First-principles data

crystal & space group & method & electron band mass [m_e] \\
\hline
wurtzstannite CdCu2GeS4 & - & r2SCAN, without spin-orbit coupling, over all directions & 0.17 \\
ZnCd2MgTe4 & #82 & r2SCAN, without spin-orbit coupling, over all directions & 0.14 \\